Calculated properties

crystal & space group & case & method & remark & result \\
\hline
Ba3SrSb2O9 & P-1 & O vacancy, site 2i at 0.05 0.56 0.23, in the growth that favours it most & r2SCAN with HSE06 band edges & further charges may be stable & formation energy in the +2 charge state with the Fermi level at the valence band maximum -4.64 eV; formation energy in the +1 charge state with the Fermi level at the valence band maximum -1.45 eV; formation energy in the 0 charge state with the Fermi level at the valence band maximum 1.05 eV \\
MgRhTeO$_6$ & P$\bar{3}$1c & (10$\bar{1}$0) face, terminated by TeO$_2$ (out of RhTeO$_4$) over RhO$_2$ (out of RhTeO$_4$) and Mg$_2$O$_4$ & r2SCAN & - & local moment on the rhodium atoms nearest the surface 0.52 Bohr magnetons \\
barium tungsten oxide (Ba$_2$WO$_5$) & Pnma & oxygen vacancy (V$_{\mathrm{O}}$), at (0, 0, 0), Wyckoff 4a & DD-RSH-CAM & further charges may be stable & PL FWHM (300 K, hole capture, initial charge +1) 0.78 eV \\
spinel ZnSc$_2$S$_4$ & - & hydrogen interstitial (H$_{\mathrm{i}}$) & HSE06 & - & trap level E$_t$ − E$_v$ (1+/0) 1.55 eV; donor ionization energy (1+/0) 0.02 eV \\
calcium hafnium zirconium oxide (Ca$_2$HfZrO$_6$) & P2$_1$/c & calcium vacancy (V$_{\mathrm{Ca}}$) & DD-RSH-CAM & further charges may be stable & trap level E$_t$ − E$_v$ (1−/2−) 2.18 eV; trap depth E$_c$ − E$_t$ (1−/2−) 5.07 eV \\
strontium calcium phosphide (SrCa$_4$P$_8$) & C2/m & phosphorus vacancy (V$_{\mathrm{P}}$), on the 4i (0.45, 0, 0.34) site & DD-RSH-CAM & - & trap level E$_t$ − E$_v$ (1+/0) 1.95 eV; donor ionization energy (1+/0) 0.03 eV \\
rhombohedral samarium oxide fluoride & - & sulfur-on-fluorine substitution (S$_{\mathrm{F}}$), defect formation energy minimized over growth conditions & r2SCAN with HSE06 band edges & further charges may be stable & midgap formation energy 2.55 eV \\
magnesium germanium nitride (MgGeN$_2$) & I$\bar{4}$2d & nitrogen vacancy (V$_{\mathrm{N}}$) & DD-RSH-CAM & - & acceptor ionization energy (0/1−) 3.90 eV; trap depth E$_c$ − E$_t$ (0/1−) 0.72 eV \\
barium niobium oxide (Ba$_9$Nb$_{10}$O$_{30}$) & P$\bar{1}$ & (010) face, terminated by O over NbO$_2$ & r2SCAN & - & WF 2.9 eV \\
hexagonal neodymium(III) phosphate & - & (21$\bar{3}$0) face, terminated by O (out of Nd$_2$P$_2$O$_2$) over NdPO$_3$ (out of NdPO$_6$), O, NdPO$_2$ (out of Nd$_2$P$_2$O$_2$), O, NdPO$_5$ (out of NdPO$_6$) and O, from the bulk band edges & r2SCAN & 4f levels left out & electron affinity 1.8 eV \\
elemental silicon (Si) & - & chlorine–sulfur complex (Cl$_{\mathrm{i}}$–S$_{\mathrm{Si}}$) & HSE06 & - & trap level E$_t$ − E$_v$ (1+/0) 0.98 eV; donor ionization energy (1+/0) 0.17 eV \\
Cs3SbO3 & P213 & (100) surface, ending in O over Cs, SbO and O & r2SCAN+rVV10 & - & position of filled surface states above the valence band edge 0.64 eV; E$_{CBM}$ − E$_{SS}$ (lowest unoccupied surface state) 0.69 eV; scalar surface stress ½ Tr f (positive if tensile) 0.3 N/m \\